Simulation summary

formula	space group	case	functional	remark	result
bare Cu(111) surface	-	C atom (bonded to O and 2 C, and to Cu of the surface; C-O 1.31 Å, C-C 1.40 to 1.53 Å, C-surface Cu 2.36 Å) of intact adsorbed hexafluoroacetylacetone (enol), 1.14 nm⁻² coverage	r²SCAN ΔSCF on r²SCAN+rVV10 geometries	not checked against measurements	core-level C 1s binding-energy shift (relative to C bonded to O and 2 C in gaseous Hhfac, 1.23, 1.43 and 1.54 Å from its heavy neighbours, after adding the adsorbate-free surface's work function) -3.91 eV; initial-state part of the C 1s shift (relative to C bonded to O and 2 C in gaseous Hhfac, 1.23, 1.43 and 1.54 Å from its heavy neighbours, after adding the adsorbate-free surface's work function) -0.56 eV; final-state (screening) part of the C 1s shift (relative to C bonded to O and 2 C in gaseous Hhfac, 1.23, 1.43 and 1.54 Å from its heavy neighbours, after adding the adsorbate-free surface's work function) -3.35 eV
amorphous InGaZnO4 (a-InGaZnO4)	-	Ga atom (bonded to 4 O; 3.81 Å from the defect) at an O vacancy holding two H (charge 0; as two H on metals; the missing O was bonded to 1 Ga and 2 Zn; nearest metals Zn at 1.5 Å, Zn at 2.7 Å, Zn at 2.8 Å, Zn at 3.5 Å and Ga at 3.5 Å)	r2SCAN	such values missed their lab check; a learned potential made the glass; the structure isn't a minimum in HSE06; includes a lasting rearrangement of the glass	nuclear quadrupole coupling constant C_Q of ⁷¹Ga 14.2 MHz; quadrupolar asymmetry 0.47
interstitial H near the interface of amorphous HfO2 on amorphous SiO2	-	2.3 Å into the amorphous SiO2 from interface 2, bonded to 1 O at charge +1, bonded to 1 Si at charge -1, Fermi level at the VBM of amorphous HfO2, against H2 molecules	r2SCAN	one site in one model; not converged with the cell's size; not checked against measurements	E_form(q = -1) 3.08 eV
AlNTi2	P63/mmc	vacancy-assisted tungsten migration, replacing aluminum, with an aluminum-site vacancy as its partner	RPBE on r²SCAN geometries	the same calculation in r2SCAN missed its lab check; diffusion in real samples may be far faster	activation energy of diffusion with equilibrium vacancies, referenced to bulk Al 3.94 eV
calcium-doped TiO2 anatase (2 Ca in place of titanium and 2 vacant oxygen sites in 8 formula units)	-	energetically most favorable arrangement found, stress-free (P-1), referred to the ideal anatase cell with a ≤ b	LDA	the same calculation in PBEsol on the r2SCAN+rVV10 structure missed its lab check; the anatase cell is probably only metastable; the anatase cell is partly reconstructed	ε∞ along a 4.49; electronic dielectric constant ε∞ along b 4.26; high-frequency dielectric constant along c 4.65
non-crystalline SiO2 with 4.1 surface OH groups per square nanometer	-	Hf(NO3)4 adsorbed on a full inhibitor layer of (dimethylamino)trimethylsilane (bound by SiMe3(NMe2) + H* → SiC3H9* + C2H7N; 2.8 per nm²), in-plane cell area 1.45 nm²	optB88-vdW//r²SCAN+rVV10	not checked against measurements; one patch of a glass that a learned potential made; the slab has a lower form	adsorption energy for molecular (undissociated) adsorption, negative if favourable -0.93 eV
gas-phase reaction Si(NH2)(OMe)3 → Si(NH2)(OMe)2 + OMe	-	-	CCSD(T)//PBE0-D3(BJ)	not checked against measurements	bond-breaking enthalpy at 298 K 520.5 kJ/mol
germanium (Ge)	-	fluorine interstitial defect paired with a single vacancy (F(i)–v(Ge)), at the measured lattice, charge -2, spin 1/2, about C1 symmetry, nucleus: Ge with 3 Ge at 2.47 to 2.54 Å and 1 F at 2.75 Å, 3.24 Å from the atom with the most spin	r²SCAN on HSE06 geometries	probably depends on the cell's size; sensitive to the k-mesh	N↑ − N↓ in the atom's Voronoi cell 0.131 electrons
BEt3 adsorbed on hydroxylated α-Al2O3(0001), with 15.3 bridging OH per nm²	-	coverage 0.73 per nm², intact	r²SCAN+rVV10	-	minimum non-bonding separation of adsorbate C from surface H 2.44 Å
β-trisilicon tetranitride	-	platinum interstitial defect (Pt(i)), most favourable atomic arrangement for each defect charge	HSE06	the supercell may bias an open shell's anisotropy; not checked against measurements	slope of defect formation energy vs. (001) biaxial tensile strain, charge state +1, Fermi level at VBM -108 meV/%; dE_f/dε for uniaxial stress ∥ [100] (ε > 0 in tension, q = +1, EF = E_VBM, min. over orientations) -104 meV/%; maximum strain derivative of the defect formation energy over orientations, uniaxial tension along [100], charge state +1, Fermi level at the VBM 51 meV/%
electron-induced loss of a singly charged hydrogen cation from gas-phase OsH3 leaving neutral OsH2 and 2 free electrons	-	-	PBE0-D3(BJ)//ωB97X-D3(BJ)	not checked against measurements	thermochemical threshold at 0 K 16.55 eV
the reaction CH2NH2* → CH2NH* + H* on Ru(10-15)	-	-	r²SCAN+rVV10//rev-vdW-DF2	the same calculation in rev-vdW-DF2 missed its lab check	ETS − EIS, with the adsorbed reactant as initial state 1.12 eV
monoclinic hafnium(IV) oxide	P21/c	native oxygen interstitial paired with a hydrogen interstitial defect (O(i)–H(i)), charge state +1, at the O site coordinated by 3 Hf at 2.04–2.14 Å	r2SCAN	such values missed their lab check, which had only other elements; the frozen core may make Hf's shifts 10 to 20% too large	initial-state shift in Hf 4f core-electron binding energy (ΔCEBE) from its perfect-crystal value, for a single atom 1.7 Å from the defect center 0.46 eV; initial-state shift in Hf 4f core-electron binding energy (ΔCEBE) from its perfect-crystal value, for a single atom 2.2 Å from the defect center 0.45 eV; initial-state shift in Hf 4f core-electron binding energy (ΔCEBE) from its perfect-crystal value, for a single atom 2.4 Å from the defect center 0.39 eV; initial-state shift in Hf 4f core-electron binding energy (ΔCEBE) from its perfect-crystal value, for a single atom 3.5 Å from the defect center 0.44 eV; initial-state shift in Hf 4f core-electron binding energy (ΔCEBE) from its perfect-crystal value, for a single atom 4.1 Å from the defect center 0.19 eV
gas-phase reaction Ni(tmeda)Cl2 → NiCl2 + tmeda	-	tmeda: tetramethylethylenediamine	optB88-vdW//PBE0-D3(BJ)	not checked against measurements	enthalpy of reaction at 298 K 187.1 kJ/mol
cubic boron monoarsenide	F-43m	hydrogen-for-arsenic substitution (HAs), uncharged defect, hydrogen relaxed away from the ideal site	HSE06	from a small supercell, whose images affect the defect strongly	on-site force constant of H along the softest direction 2.8 eV/Å²; middle eigenvalue of the on-site force-constant matrix of H 2.8 eV/Å²; largest eigenvalue of the on-site force-constant matrix of H 25.1 eV/Å²
dititanium nitride (Ti2N)	P42/mnm	diffusion of interstitial oxygen, fastest direction: [001], at 1 bar H2O and 1 bar H2, dilute limit, compound formation neglected	PBEsol + harmonic transition-state theory on rescaled r²SCAN geometries and vibrations	not checked against measurements; one saddle of the network is mostly a move of host atoms, with an assumed prefactor; beyond the dilute limit, so only a formal value	log₁₀[Φ/(atoms m⁻¹ s⁻¹)] at 100 °C 36.4; log₁₀[Φ/(atoms m⁻¹ s⁻¹)] at 400 °C 29.1; log₁₀[Φ/(atoms m⁻¹ s⁻¹)] at 800 °C 25.8